Computed values

revPBE predicts that Li₂HfMoO₆ (R3, #146) (+1.6% isotropic strain within the (0001) plane) has a volume of 12.5 Å³ per atom.
LDA predicts that MnNiSSe (Pmc21) (+1% uniaxial strain along [100]) has a density of states within about 0.2 eV of the Fermi level of 0.424 states/eV per atom, a spin polarisation near the Fermi level of 77.91 % and a largest spin moment on one atom of 3.616 μB.
PBE+D3(BJ) gives AlB2As3 (P-3m1) (at 1.5 GPa) a lattice constant a of 3.345 Å, a lattice constant c of 19.54 Å, a density of 4.793 g/cm³, a mean distance to the nearest neighbour of 2.073 Å, a shortest distance from Al to its first shell of neighbours of 2.106 Å and a longest distance from Al to its first shell of neighbours of 2.106 Å.
LDA gives TlGa₂P₃ (I4̄m2, #119) a volume of 21.8 Å³ per atom.